DFT results

Compound & Space group & Theory & Enthalpy of formation [eV/atom] \\
\hline
AlLaY & I4mm, no. 107 & r²SCAN & -0.24 \\
CsFRb2Te & P4/mmm, no. 123 & r2SCAN+rVV10 & -1.94 \\
Cr8Cu3NiSe16 & R3m, no. 160 & r²SCAN & -0.70 \\
InGaThBr6 & P-31c & r2SCAN+rVV10 & -1.33 \\
Sr(VO)2(PO4)2·4H2O & Cc & r2SCAN+U & -2.02 \\
BiCaSn2 & P4/mmm, no. 123 & r2SCAN+rVV10 & -0.40 \\
CuGaPt & C2/m, no. 12 & r²SCAN & -0.37 \\
O12Rb2TaTe3 & R-3m, no. 166 & r²SCAN & -1.69 \\